Computed values

monoclinic Hf<sub>3</sub>Mn<sub>2</sub>Ga<sub>4</sub> (C2/m, #12) was studied in r²SCAN, where its occupation n_5d per Hf atom equals 3.1, its normalized first moment of the occupied Hf 5d projected density of states about E<sub>F</sub> equals -2.44 eV, its occupation n_3d per Mn atom equals 5.6, its normalized first moment of the occupied Mn 3d projected density of states about E<sub>F</sub> equals -2.84 eV, its occupation n_4s per Ga atom equals 1.1 and its normalized first moment of the occupied Ga 4s projected density of states about E<sub>F</sub> equals -7.23 eV.
hexagonal Zr<sub>4</sub>C<sub>2</sub>PS (P-6m2, #187) was studied in r²SCAN, where its occupation n_4d per Zr atom equals 2.9, its normalized first moment of the occupied Zr 4d projected density of states about E<sub>F</sub> equals -3.18 eV, its occupation n_2p per C atom equals 3.3, its normalized first moment of the occupied C 2p projected density of states about E<sub>F</sub> equals -3.08 eV, its occupation n_3p per P atom equals 3.8 and its normalized first moment of the occupied P 3p projected density of states about E<sub>F</sub> equals -2.83 eV.
Within r²SCAN, MnPt2 (Cmcm) is found to have an occupation n_3d per Mn atom of 5.5, a normalized first moment of the occupied Mn 3d projected density of states about E<sub>F</sub> of -3.25 eV, an occupation n_5d per Pt atom of 9.1 and a normalized first moment of the occupied Pt 5d projected density of states about E<sub>F</sub> of -3.48 eV.
Within r²SCAN, orthorhombic La<sub>3</sub>ReO<sub>8</sub> (Cmcm, #63) is found to have an occupation n_2p per O atom of 4.7 and an oxygen 2p band centre (filled states only, valence band top at zero) of -1.92 eV.
Within r²SCAN, CaFeCoSi2 (I-4m2) is found to have an occupation n_3d per Fe atom of 7.0, a normalized first moment of the occupied Fe 3d projected density of states about E<sub>F</sub> of -2.03 eV, an occupation n_3d per Co atom of 8.1, a normalized first moment of the occupied Co 3d projected density of states about E<sub>F</sub> of -1.83 eV, an occupation n_3p per Si atom of 3.2 and a normalized first moment of the occupied Si 3p projected density of states about E<sub>F</sub> of -3.27 eV.
orthorhombic Cs<sub>2</sub>KGeBr<sub>5</sub> (Cmc2<sub>1</sub>, #36) was studied in r2SCAN+rVV10, where its occupation n_4p per Ge atom equals 1.7, its occupation n_4p per Br atom equals 5.6 and its bromine 4p band centre (filled states only, valence band top at zero) equals -2.02 eV.
monoclinic Tl<sub>3</sub>OsBr<sub>2</sub>Cl<sub>6</sub> (C2/m, #12) was studied in r2SCAN+rVV10, where its occupation n_6s per Tl atom equals 1.9, its thallium 6s band centre (filled states only, valence band top at zero) equals -3.62 eV, its occupation n_6p per Tl atom equals 0.8, its occupation n_5d per Os atom equals 5.9, its osmium 5d band centre (filled states only, valence band top at zero) equals -4.21 eV and its occupation n_4p per Br atom equals 5.4.
tetragonal Ca<sub>2</sub>Pt<sub>4</sub>InGe<sub>3</sub> (P-4m2, #115) was studied in r²SCAN, where its occupation n_5d per Pt atom equals 9.1, its normalized first moment of the occupied Pt 5d projected density of states about E<sub>F</sub> equals -3.74 eV, its occupation n_5s per In atom equals 1.2, its normalized first moment of the occupied In 5s projected density of states about E<sub>F</sub> equals -6.16 eV, its occupation n_5p per In atom equals 2.2 and its normalized first moment of the occupied In 5p projected density of states about E<sub>F</sub> equals -3.83 eV.